Formula & Space group & Case & Method & Remark & on-site magnetic moment of the Sc point defect, component along the net moment of the supercell [μ_B] \\
\hline
ScAl & Pm3̄m, cubic & single additional Sc atom, in an Al site, the original Al pushed off it & GGA-PBEsol & may depend on the cell's size; it's magnetic in only some functionals & 0.00 \\